Simulation summary

formula  symmetry  case  theory  remark  result
aqueous oxidation of the Si-B bond of Si(OH)3-BH3⁻ (a cluster model of boron-doped silicon) by H2O2  -  concerted oxidation with 3 additional explicit waters, etchant concentration 1 mol L⁻¹  LC-ωPBE-D3(BJ)/SMD//B3LYP-D4  this method missed its lab check; the change with temperature is unreliable; B3LYP-D4 and ωB97M-V disagree, so the saddle may be misplaced  lg(k/s⁻¹) per bond from Eyring theory at 80 °C and c(etchant) = 1 mol/L -13.9
antipolar orthorhombic (Pbca) Hf0.5Zr0.5O2 with C on 6.25% of the cation sites  -  stress-free, one quasi-random Hf15Zr15C2O64 cell  LDA  not checked against measurements  ΔE vs. Pca2_1 -8.5 meV per formula unit
gaseous W(C6H6)2  -  -  ωB97M-V//PBE0-D3(BJ)  -  electronic ground-state spin multiplicity 1
RuCp2 adsorbed on Al-terminated RuAl(100)  -  -  detailed balance with unit sticking on optB88-vdW//rev-vdW-DF2  the same calculation in rev-vdW-DF2 missed its lab check on binding energies  log10(k_des/s⁻¹) at 200 °C 9.7; log10(k_des/s⁻¹) at 300 °C 10.7; log10(k_des/s⁻¹) at 400 °C 11.4
MoSi2  I4/mmm  C11b structure, in biaxial tension in (001), equal strains in the plane, free along its normal  r2SCAN  -  interatomic distance of the Si-Si neighbours stretched most by the load at 0% biaxial strain 2.628 Å; interatomic distance of the Si-Si neighbours stretched most by the load at 0.8% biaxial strain 2.643 Å; interatomic distance of the Si-Si neighbours stretched most by the load at 2% biaxial strain 2.665 Å; interatomic distance of the Si-Si neighbours stretched most by the load at 4% biaxial strain 2.703 Å; interatomic distance of the Si-Si neighbours stretched most by the load at 6% biaxial strain 2.741 Å; interatomic distance of the Si-Si neighbours stretched most by the load at 8% biaxial strain 2.780 Å
tantalum atom replacing nickel at the Σ3 [1-10](112) symmetric tilt grain boundary in NiAl of CsCl type  -  most favorable segregation site, 1 solute per 0.80 nm²  r2SCAN  -  closest Ta-Al separation at the solute atom 2.54 Å; closest Ta-Ni separation at the solute atom 2.73 Å; Bader charge of solute Ta -1.10 e; tantalum solute atomic volume from Voronoi analysis 13.5 Å³
monoclinic HfO2  P21/c  Mo_i defect, charge +3, spin 1/2, about C1 symmetry, nucleus: O with 1 Mo at 2.03 Å and 3 Hf at 2.14 to 2.22 Å, 2.03 Å from the atom with the most spin  HSE06  -  isotropic part of the ¹⁷O hyperfine tensor -1.45 MHz; ¹⁷O anisotropic hfi parameter (A∥ − a)/2 -5.52 MHz; ¹⁷O nuclear quadrupole coupling e²Qq/h -2.28 MHz; EFG asymmetry (Vxx − Vyy)/Vzz 0.88; Voronoi atomic spin population ρ 0.036 electrons; p-orbital spin population in the atom's PAW sphere 0.014 electrons
reaction Ru(C2H5)Cp(CO)2(g) + 19/3 O3(g) → Ru(s) + 7 CO2(g) + 2 CO(g) + 5 H2O(g)  -  -  RPBE//rev-vdW-DF2  this method missed its lab check, putting depositions too far uphill  electronic energy change of the reaction, ΔE -46.76 eV; reaction free energy at 200 °C with each gas at 1 bar -51.02 eV; reaction free energy at 300 °C with each gas at 1 bar -51.94 eV; reaction free energy at 400 °C with each gas at 1 bar -52.85 eV
product complex of the gas-phase reaction Hf(N(CH3)2)4 + SiH3NHSiH3 → Hf(N(SiH3)2)(N(CH3)2)3 + HN(CH3)2  -  singlet; second reactant: a molecular model of an imide bridge; surface modeled: silicon nitride  ωB97X-D3(BJ)  -  molar entropy at 298 K and 1 bar referenced to the isolated reactants -218.9 J/(mol K); d(Hf–Si) of the additional bond between the reactants 3.13 Å; Hf-Si Mayer bond order (extra bond between the reactants) 0.14; q_Hirshfeld (first reactant fragment) 0.23 e
oxidation of the Si–Si bond in the silicon cluster model Si(OH)F2–SiH3 by aqueous peracetic acid  -  stepwise oxidation mechanism, 3 additional explicit waters, etchant concentration 1 mol/L  ωB97M-V/SMD//B3LYP-D4  this method missed its lab check; the change with temperature is unreliable  Gibbs free energy barrier at 80 °C (largest rise from the reactants or any preceding minimum) 65.9 kJ/mol; lg(k/s⁻¹) per bond from Eyring theory at 80 °C and c(etchant) = 1 mol/L 3.1
ordered Ge0.25Si0.75  P-4m2  Al_Si defect, ordered alloy, host site 2g (neighbors: 2 × Si, 2 × Ge, ⟨d⟩ = 2.38 Å)  r2SCAN with HSE06 band edges  this method missed its lab check  q_max (stable charge states) 0.00 e; lowest stable net charge -1 e
indium gallium oxide (amorphous, 1 In per 2 Ga)  -  O vacancy (charge +1; the missing O was bonded to 1 In and 3 Ga; nearest metals Ga at 1.8 Å, Ga at 1.8 Å, Ga at 2.3 Å, In at 2.8 Å and Ga at 3.1 Å)  HSE06 on r2SCAN geometries  not checked against measurements; a learned potential made the glass; this form is never the stable one in HSE06  standard deviation σ of the entire In, Ga and H hyperfine pattern in ESR 88.3 mT; square root of the second central moment of the full EPR spectrum due to In, Ga and H hyperfine interactions without the nucleus contributing most 18.2 mT; PR_spin (fraction of cell, ≈180 atoms) 0.031
Mo(110) with one threefold-site O atom per two top-layer Mo atoms (2×1 periodicity)  -  C atom (bonded to 3 H and N; one of 8 alike) of intact adsorbed Sn(NMe2)4, adsorbed at an areal density of 0.89/nm²  PBEsol ΔSCF on r2SCAN+rVV10 geometries  not checked against measurements; the hole is probably overscreened in this small cell; a charge-transfer final state, so the main line may lie higher  Fermi-referenced carbon 1s binding energy plus the adsorbate-free surface's work function, minus the 1s binding energy of carbon bonded to 3 H and N in gaseous Sn(NMe2)4 0.03 eV
SiI4 adsorbed on Si(100)-(2×1), with one OH and one H on each dimer, and every OH on the same side of the row  -  coverage 0.85 per nm², intact  r2SCAN+rVV10  not checked against measurements  adsorption energy (negative if bound) -0.63 eV
LaMgCu2  P63/mmc  r2SCAN-relaxed structure  PBEsol  -  Sharvin conductance per unit area through the (0001) plane 0.382 ×10¹⁵ S/m²; Sharvin conductance per unit area through the (10-10) plane 0.667 ×10¹⁵ S/m²; Sharvin conductance per unit area through the (11-20) plane 0.668 ×10¹⁵ S/m²; Sharvin conductance per unit area through the (10-11) plane 0.640 ×10¹⁵ S/m²
InGaZnO4  P2/m  S_O defect, ordered-cation cell, O site, neighbours 1 Ga + 3 In, d_avg = 2.15 Å, M = 0 μB (q = +6), M = 1 μB (q = +5), metastable at q = +6  DD-r2SCAN + one-dimensional multiphonon theory with HSE06 coupling  it has rearranged away from the named sites; the same atoms are lower as another defect; one charge is never the lowest (negative U); an unsure charge correction; the carrier changes its orbital on the way; from an extrapolated curve; near or past the s-wave limit, so it only shows fast capture; such values missed their lab check badly, and real capture can be far faster  electron capture cross section by direct multiphonon emission at 300 K for the defect in charge state +6 7.6e-13 cm²
wurtzite-type GaN with yttrium substituted on 16.7% of the cation sites  -  (0001) growth plane, +3% biaxial strain, one quasi-random Ga40Y8N48 simulation cell, free of domain walls  r2SCAN+rVV10  not checked against measurements  stress-form piezoelectric constant (e33) 1.86 C/m2; stress-form piezoelectric constant (e31) -0.34 C/m2; stress-form piezoelectric constant (e15) -0.17 C/m2; effective piezoelectric stress coefficient e31,f of a clamped film -1.08 C/m2
wurtzite-type Al0.67Sc0.33N with gallium substituted on 16.7% of the cation sites  -  (0001) growth plane, +2% biaxial strain, one quasi-random Al24Sc16Ga8N48 simulation cell, free of domain walls  LDA  not checked against measurements  stress-form piezoelectric constant (e33) 3.44 C/m2; stress-form piezoelectric constant (e31) -0.75 C/m2; stress-form piezoelectric constant (e15) -0.16 C/m2; effective piezoelectric stress coefficient e31,f of a clamped film -3.68 C/m2
2H-MoTe2  -  C_Te defect  DD-RSH-CAM  a less sure level  ε(0/−) − Ev 0.76 eV; Ec − ε(0/−) 0.38 eV
Ge  Fd-3m  O interstitial at the 90° Shockley partial dislocation, Burgers vector 1/6⟨112⟩, line along ⟨110⟩, glide plane (111), core structure: glide set, with the double-period reconstruction, one defect per 16.1 Å of line  HSE06 on r2SCAN geometries  the same calculation in r2SCAN missed its lab check in Si; an electronic state is unsure  defect–dislocation binding energy for q = 0, positive for attraction 0.98 eV
dissociative electron attachment to gas-phase ZnCl2(NH3) producing ZnCl2⁻ and NH3  -  -  r2SCAN-D4//ωB97X-D3(BJ)  not checked against measurements  Eth (thermochemical, 0 K) -0.32 eV
tetragonal (P42/nmc) HfO2 with Nd on 6.25% of the cation sites and compensating vacancies on 1.56% of the O sites  -  clamped to the polar phase's (111) plane at -2% biaxial strain, in its own lowest orientation, one quasi-random Hf30Nd2O63 cell  r2SCAN  not checked against measurements; the tetragonal cell is distorted, and is tetragonal only on average  shortest pseudocubic lattice parameter 5.090 Å; intermediate axis length of the pseudocubic unit cell 5.101 Å; longest pseudocubic lattice parameter 5.174 Å
wurtzite GaN with Sc on 50% of the cation sites  -  (0001) film at +3% biaxial strain, one quasi-random Ga24Sc24N48 cell  PBEsol  not checked against measurements  k_t² 44.1 %
Si2N2O  Cmc21  N on O's site next to O on N's site, charge 0, C1 symmetry  PBEsol at r2SCAN's lattice  -  mean separation of the defect's nitrogen atom from 2 neighbouring silicon atoms 1.620 Å; mean separation of the defect's oxygen atom from 2 neighbouring silicon atoms 1.740 Å
Mo(NH2)Cl* dissociation to Mo(NH)Cl* and H* on the Mo/N termination of β-Mo2N(001)  -  -  harmonic transition-state theory on r2SCAN+rVV10//rev-vdW-DF2  the same calculation in rev-vdW-DF2 missed its lab check on barriers; the program warned about an electronic state  log10(kf/s⁻¹) at 200 °C 2.2; log10(kf/s⁻¹) at 300 °C 4.2; log10(kf/s⁻¹) at 400 °C 5.6
ordered Ga0.125Al0.875N  Cm  Be_Ga defect, ordered alloy, under the most favorable growth conditions for the defect, Δμ_Be = -1.33 eV and Δμ_Ga = -0.27 eV relative to the elemental phases  r2SCAN with HSE06 band edges + a polaron self-interaction correction  not checked against measurements  E_form at the VBM (q = 0) 2.37 eV
H/Si(001)-(2×1) with one As atom at the nearest like surface site not directly bonded to the active site  -  reaction H* + H* → H2(g) (recombinative desorption) at neighbouring atoms of two dimers in one row (Si-H and Si-H), hydrogen-free arsenic atom, 2.36 nm² lateral cell  r2SCAN+rVV10  not checked against measurements  overall reaction energy, products separated 2.31 eV; reaction energy ΔE before by-product desorption, products adsorbed 2.26 eV; desorption energy of the volatile product 0.04 eV
regular Si-Si bond with added 2 H near the interface of SiO2 on Si(001)  -  at a depth of 0.2 Å in amorphous SiO2 from interface 2  r2SCAN  one site in one model; this method missed its lab check  equilibrium Si-H bond length, charge state 0 1.452 Å; ν̃_harm(Si-H), charge state 0 2437 cm^-1; anharmonic ν(Si-H), q = 0 2388 cm^-1; harmonic ω(Si-D) at charge state 0 1754 cm^-1; anharmonic Si-D stretch wavenumber at charge state 0 1728 cm^-1
the aqueous cleavage of the Si-O bond of Si(CH2CH2CF3)(OH)2-OSiH3 (a cluster model of a low-k film or a silane's monolayer) by F⁻  -  3 further explicit waters, etchant at 1 mol/L, associative path  ωB97M-V/SMD//B3LYP-D4  this method missed its lab check  Gibbs free energy barrier at 25 °C (largest rise from the reactants or any preceding minimum) 64.1 kJ/mol; lg(k/s⁻¹) per bond from Eyring theory at 25 °C and c(etchant) = 1 mol/L 1.6; base-10 logarithm of the second-order rate constant per bond in L/(mol·s) from the Eyring equation at 25 °C and infinite dilution 1.6
P_Ni substitutional defect in the first atomic layer of the Ni-terminated δ-Ni2Si(100) surface  -  indexed with b < a < c  rev-vdW-DF2  metastable, as the impurity lies lower away from the site  signed vertical distance of P above the clean slab's top atoms 0.01 Å; Δr(P) relative to the lattice site 0.12 Å; shortest P–Ni distance 2.40 Å; shortest P–Si distance 2.49 Å; Bader charge on P -0.42 e; maximum host-atom displacement Δr_max 0.39 Å
clean tungsten (110) surface  -  Hf(NO3)4 adsorbed on a full inhibitor layer of acetic acid (bound by AcOH → C2H3O2* + ½ H2; 7.4 per nm²), less one molecule per cell,, 1.48 nm² supercell  r2SCAN+rVV10  not checked against measurements; the adsorbed precursor is ionized, so this holds only at about one per cell  molecular adsorption energy, E(surface + molecule) − E(surface) − E(molecule) -1.07 eV
LuNi4B  P6/mmm  -  RPBE + Boltzmann transport  the same calculation in r2SCAN missed its lab check  electron-phonon resistivity at 373 K along [100] 35.2 uOhm cm; ρph along the c axis at 373 K 13.7 uOhm cm; orientationally averaged phonon-limited resistivity at 373 K 23.1 uOhm cm